Calculated properties

crystal; space group; case; method; remark; result
(001)-oriented InNi₆Te₂ surface; I4mm; -; r²SCAN; on the NiTe side of (001), next to Ni; "r2SCAN activation energy for dissociation of adsorbed H₂ 1.72 eV; dissociative adsorption barrier of gas-phase H₂ (r2SCAN) 1.594 eV; r²SCAN co-adsorption energy of adjacent H₂ fragments 0.26 eV; transition-state (TS) energy for H₂ splitting at the r2SCAN level 1.59 eV"
(001)-oriented NTaZr surface; P4/nmm; -; r²SCAN; on (001), next to N and Zr; "r2SCAN activation energy for dissociation of adsorbed H₂ 0.64 eV; dissociative adsorption barrier of gas-phase H₂ (r2SCAN) 0.457 eV; r²SCAN co-adsorption energy of adjacent H₂ fragments 0.32 eV; transition-state (TS) energy for H₂ splitting at the r2SCAN level 0.46 eV"
(010)-oriented MgN₅Ti₄ surface; Immm; -; r²SCAN; on (010), next to N and Ti; "r2SCAN activation energy for dissociation of adsorbed H₂ 0.65 eV; dissociative adsorption barrier of gas-phase H₂ (r2SCAN) 0.572 eV; r²SCAN co-adsorption energy of adjacent H₂ fragments 0.34 eV; transition-state (TS) energy for H₂ splitting at the r2SCAN level 0.57 eV"
RbNi2In9; P6/mmm; (20-21) surface; r²SCAN; on (20−21), next to Ni; "r2SCAN activation energy for dissociation of adsorbed H₂ 0.19 eV; r²SCAN co-adsorption energy of adjacent H₂ fragments -0.18 eV; transition-state (TS) energy for H₂ splitting at the r2SCAN level -0.04 eV"
(101̄1)-oriented BaO₆Ta₂ surface; P3̄1m; -; r²SCAN; on (10−11), next to O and Ta; "r2SCAN activation energy for dissociation of adsorbed H₂ 0.91 eV; dissociative adsorption barrier of gas-phase H₂ (r2SCAN) 0.798 eV; r²SCAN co-adsorption energy of adjacent H₂ fragments 0.52 eV; transition-state (TS) energy for H₂ splitting at the r2SCAN level 0.80 eV"
rock-salt TiN; Fm-3m; (100) surface; r²SCAN; on (100), next to N and Ti; "r2SCAN activation energy for dissociation of adsorbed H₂ 0.90 eV; dissociative adsorption barrier of gas-phase H₂ (r2SCAN) 0.82 eV; r²SCAN co-adsorption energy of adjacent H₂ fragments 0.74 eV; transition-state (TS) energy for H₂ splitting at the r2SCAN level 0.82 eV"
(0001)-oriented Al₂SZr₄ surface; R3̄m; -; r²SCAN; on (0001), next to Zr; "r2SCAN activation energy for dissociation of adsorbed H₂ 0.02 eV; transition-state (TS) energy for H₂ splitting at the r2SCAN level -0.13 eV; r²SCAN co-adsorption energy of adjacent H₂ fragments -1.63 eV"
(001)-oriented Co₅FeGa₆ surface; Immm; -; r²SCAN; on the CoGa side of (001), next to Co; "r2SCAN activation energy for dissociation of adsorbed H₂ 0.15 eV; r²SCAN co-adsorption energy of adjacent H₂ fragments -0.63 eV; transition-state (TS) energy for H₂ splitting at the r2SCAN level -0.42 eV"
(011)-oriented As₂SSc₅ surface; Pnma; -; r²SCAN; on (011), next to Sc; "r2SCAN activation energy for dissociation of adsorbed H₂ 0.01 eV; r²SCAN co-adsorption energy of adjacent H₂ fragments -1.62 eV; transition-state (TS) energy for H₂ splitting at the r2SCAN level -0.28 eV"
(101̄2)-oriented BeSiZr surface; P6₃/mmc; -; r²SCAN; on (10−12), next to Zr; r2SCAN activation energy for dissociation of adsorbed H₂ 0.15 eV
(130)-oriented CoN₂Ti₄ surface; Cmcm; -; r²SCAN; on (130), next to Co and Ti; "r2SCAN activation energy for dissociation of adsorbed H₂ 0.03 eV; r²SCAN co-adsorption energy of adjacent H₂ fragments -2.28 eV; transition-state (TS) energy for H₂ splitting at the r2SCAN level -0.35 eV"
(101̄4)-oriented CSeY₂ surface; R3̄m; -; r²SCAN; on (10−14), next to Y; "r2SCAN activation energy for dissociation of adsorbed H₂ 0.29 eV; dissociative adsorption barrier of gas-phase H₂ (r2SCAN) 0.157 eV; transition-state (TS) energy for H₂ splitting at the r2SCAN level 0.16 eV"
(100)-oriented Cu₂O₈Sr₅ surface; I4/mmm; -; r²SCAN; on (100), next to O and Sr; "r2SCAN activation energy for dissociation of adsorbed H₂ 0.16 eV; transition-state (TS) energy for H₂ splitting at the r2SCAN level -0.04 eV; r²SCAN co-adsorption energy of adjacent H₂ fragments -2.01 eV"
Sc5Ti3N8; R-3m; (01-12) surface; r²SCAN; on the Sc3TiN4 side of (01−12), next to N and Sc; "r2SCAN activation energy for dissociation of adsorbed H₂ 0.64 eV; dissociative adsorption barrier of gas-phase H₂ (r2SCAN) 0.542 eV; r²SCAN co-adsorption energy of adjacent H₂ fragments 0.44 eV; transition-state (TS) energy for H₂ splitting at the r2SCAN level 0.54 eV"
YTi2N3; Immm; (010) surface; r²SCAN; on (010), next to N and Y; "r2SCAN activation energy for dissociation of adsorbed H₂ 0.43 eV; dissociative adsorption barrier of gas-phase H₂ (r2SCAN) 0.339 eV; r²SCAN co-adsorption energy of adjacent H₂ fragments -0.04 eV; transition-state (TS) energy for H₂ splitting at the r2SCAN level 0.34 eV"
YCrO3; Pnma; (100) surface; r²SCAN; on (100), next to Cr and O; "r2SCAN activation energy for dissociation of adsorbed H₂ 0.36 eV; dissociative adsorption barrier of gas-phase H₂ (r2SCAN) 0.19 eV; transition-state (TS) energy for H₂ splitting at the r2SCAN level 0.19 eV"
Pr3Cu4Sn4; Immm; (011) surface; r²SCAN; on (011), next to Pr and Sn; "r2SCAN activation energy for dissociation of adsorbed H₂ 0.61 eV; dissociative adsorption barrier of gas-phase H₂ (r2SCAN) 0.428 eV; r²SCAN co-adsorption energy of adjacent H₂ fragments 0.14 eV; transition-state (TS) energy for H₂ splitting at the r2SCAN level 0.43 eV"
Sc3SeS3; I4132; (100) surface; r²SCAN; on (100), next to Sc; "r2SCAN activation energy for dissociation of adsorbed H₂ 1.15 eV; dissociative adsorption barrier of gas-phase H₂ (r2SCAN) 0.966 eV; r²SCAN co-adsorption energy of adjacent H₂ fragments 0.53 eV; transition-state (TS) energy for H₂ splitting at the r2SCAN level 0.97 eV"
(0001)-oriented AlN₂Zr₄ surface; P6₃/mmc; -; r²SCAN; on (0001), next to Zr; "r2SCAN activation energy for dissociation of adsorbed H₂ 0.02 eV; transition-state (TS) energy for H₂ splitting at the r2SCAN level -0.36 eV; r²SCAN co-adsorption energy of adjacent H₂ fragments -2.26 eV"
(100)-oriented C₄Y₃ surface; P4/mnc; -; r²SCAN; on (100), next to Y; "r2SCAN activation energy for dissociation of adsorbed H₂ 0.23 eV; dissociative adsorption barrier of gas-phase H₂ (r2SCAN) 0.091 eV; r²SCAN co-adsorption energy of adjacent H₂ fragments -1.15 eV; transition-state (TS) energy for H₂ splitting at the r2SCAN level 0.09 eV"
(100)-oriented Pt₂SrZn₄ surface; P4₂/mnm; -; r²SCAN; on (100), next to Pt; "r2SCAN activation energy for dissociation of adsorbed H₂ 0.37 eV; dissociative adsorption barrier of gas-phase H₂ (r2SCAN) 0.291 eV; r²SCAN co-adsorption energy of adjacent H₂ fragments -0.11 eV; transition-state (TS) energy for H₂ splitting at the r2SCAN level 0.29 eV"
(101̄0)-oriented B4 MgSe surface; -; -; r²SCAN; on (10−10), next to Mg and Se; "r2SCAN activation energy for dissociation of adsorbed H₂ 1.66 eV; dissociative adsorption barrier of gas-phase H₂ (r2SCAN) 1.537 eV; r²SCAN co-adsorption energy of adjacent H₂ fragments 1.30 eV; transition-state (TS) energy for H₂ splitting at the r2SCAN level 1.54 eV"
Er4S3; R-3m; (01-18) surface; r²SCAN; on (01−18), next to Er; "r2SCAN activation energy for dissociation of adsorbed H₂ 0.06 eV; r²SCAN co-adsorption energy of adjacent H₂ fragments -1.76 eV; transition-state (TS) energy for H₂ splitting at the r2SCAN level -0.10 eV"
(111)-oriented B₆Fe₂₁Mn₂ surface; Fm3̄m; -; r²SCAN; on (111), next to Fe; "r2SCAN activation energy for dissociation of adsorbed H₂ 0.04 eV; transition-state (TS) energy for H₂ splitting at the r2SCAN level -0.29 eV"
(131)-oriented Sc₆Se₅Si surface; C2/m; -; r²SCAN; on (131), next to Sc and Si; "r2SCAN activation energy for dissociation of adsorbed H₂ 0.57 eV; dissociative adsorption barrier of gas-phase H₂ (r2SCAN) 0.351 eV; r²SCAN co-adsorption energy of adjacent H₂ fragments 0.29 eV; transition-state (TS) energy for H₂ splitting at the r2SCAN level 0.35 eV"
Ta2N; P-31m; (11-21) surface; r²SCAN; on (11−21), next to Ta; "r2SCAN activation energy for dissociation of adsorbed H₂ 0.08 eV; r²SCAN co-adsorption energy of adjacent H₂ fragments -2.20 eV; transition-state (TS) energy for H₂ splitting at the r2SCAN level -0.53 eV"
(101̄0)-oriented Fe₁₂P₇Zr₂ surface; P6̄; -; r²SCAN; on the Fe2P side of (10−10), next to Fe; "r2SCAN activation energy for dissociation of adsorbed H₂ 0.22 eV; r²SCAN co-adsorption energy of adjacent H₂ fragments -0.69 eV; transition-state (TS) energy for H₂ splitting at the r2SCAN level -0.21 eV"
Ba2SrWO6; C2/m; (110) surface; r²SCAN; on (110), next to Ba, O and Sr; "r2SCAN activation energy for dissociation of adsorbed H₂ 0.10 eV; r²SCAN co-adsorption energy of adjacent H₂ fragments -0.52 eV; transition-state (TS) energy for H₂ splitting at the r2SCAN level -0.09 eV"
(112̄0)-oriented FeGa₂Zr₆ surface; P6̄2m; -; r²SCAN; on the first side of (11−20), next to Zr; "r2SCAN activation energy for dissociation of adsorbed H₂ 0.07 eV; transition-state (TS) energy for H₂ splitting at the r2SCAN level -0.34 eV"
(101̄3)-oriented MoNiP₂ surface; P6₃/mmc; -; r²SCAN; on (10−13), next to Mo; "r2SCAN activation energy for dissociation of adsorbed H₂ 0.19 eV; r²SCAN co-adsorption energy of adjacent H₂ fragments -0.94 eV; transition-state (TS) energy for H₂ splitting at the r2SCAN level -0.11 eV"
(001)-oriented AsTe₃Th₃ surface; P2₁/m; -; r²SCAN; on (001), next to Th; "r2SCAN activation energy for dissociation of adsorbed H₂ 1.25 eV; dissociative adsorption barrier of gas-phase H₂ (r2SCAN) 1.07 eV; r²SCAN co-adsorption energy of adjacent H₂ fragments 0.36 eV; transition-state (TS) energy for H₂ splitting at the r2SCAN level 1.07 eV"
(010)-oriented perovskite-type CdO₃V surface; -; -; r²SCAN; on the CdO side of (010), nearest to Cd and O; "r2SCAN activation energy for dissociation of adsorbed H₂ 0.04 eV; transition-state (TS) energy for H₂ splitting at the r2SCAN level -0.06 eV"